chalcopyrite MgGeSb2; derived from AMSET without the carriers' screening of phonons (r2SCAN's bands fitted to HSE06's, with spin-orbit coupling), and from the phonons' Boltzmann equation (r2SCAN+rVV10); peak p-type ZT at 300 K with the calculated lattice thermal conductivity 0.052